Computed values

amorphous SiO2 with a monoclinic HfO2(001) overlayer, Si atom (bonded to 5 O at 1.65 to 1.83 Å; 2.3 Å from the defect's centre; 1.1 Å into the amorphous SiO2 from the interface) at interstitial H (charge +1; 1.5 Å into the amorphous SiO2 from the interface) in a stack by HSE06 ΔSCF (remark: atoms' shifts narrowly missed their lab check; one small model of the interface; the frozen core made Si's shifts 12% too large in test molecules) => core-level shift (CLS) of Si 2p from its mean binding energy inside the pristine (defect-free) amorphous SiO2 0.19 eV
SiO2 on Si(001), Si atom (bonded to 3 O at 1.64 to 1.65 Å and 1 Si at 2.36 Å; 1.3 Å from the defect's centre; 1.0 Å into the amorphous SiO2 from the interface) at a regular Si-Si bond with added F (charge -1; 0.3 Å into the amorphous SiO2 from the interface) in a stack by HSE06 ΔSCF (remark: atoms' shifts narrowly missed their lab check; one small model of the interface; the passivant doesn't stay bonded at the defect; the frozen core made Si's shifts 12% too large in test molecules; includes this model's interface dipole) => BE(Si 2p) − mean BE(Si 2p inside defect-free Si) 2.33 eV
nitrided SiO2 layer on (11-20)-oriented 4H-SiC, Si atom (bonded to 1 H at 1.83 Å and 4 C at 1.89 to 1.94 Å; bonded to the added H; 3.8 Å into the 4H-SiC from the interface) at interstitial H (charge -1; 3.7 Å into the 4H-SiC from the interface) in a stack by PBEsol ΔSCF on HSE06 geometries (remark: atoms' shifts narrowly missed their lab check; one small model of the interface; the frozen core made Si's shifts 12% too large in test molecules) => Si 2p core-level shift (CLS) referenced to the average binding energy inside the 4H-SiC with the defect absent -0.52 eV, ΔE_init(Si 2p) relative to the mean binding energy inside defect-free 4H-SiC -0.50 eV, Si 2p final-state shift with respect to the mean line in the interior of pristine 4H-SiC -0.02 eV
amorphous SiO2 capped with amorphous Hf0.5Zr0.5O2, Si atom (bonded to 1 H at 1.43 Å and 3 O at 1.60 to 1.64 Å; bonded to the added H; 3.0 Å into the amorphous SiO2 from the interface) at interstitial H (charge -1; 2.5 Å into the amorphous SiO2 from the interface) in a stack by PBEsol ΔSCF on HSE06 geometries (remark: atoms' shifts narrowly missed their lab check; one small model of the interface; the frozen core made Si's shifts 12% too large in test molecules; not converged with the cell's size) => core-level shift (CLS) of Si 2p from its mean binding energy inside the pristine (defect-free) amorphous SiO2 -1.01 eV, silicon 2p chemical shift excluding final-state screening, referred to the average photoemission line inside the amorphous SiO2 film without the defect -0.84 eV
4H-SiC, Se dopant on a C site (Se_C), 4H polytype, charge +2, on the C site with 4 Si at 1.89 Å, atom: Si with 3 C at 1.83 Å and 1 Se at 2.26 Å, 2.3 Å from the defect by PBEsol ΔSCF on r2SCAN geometries (remark: such values missed their lab check; the frozen core may make Si's shifts 10 to 20% too large) => Si 2p binding energy shift with respect to the corresponding site in the pristine bulk 1.27 eV, ΔE_B(Si 2p) relative to the perfect-crystal Si site average 1.25 eV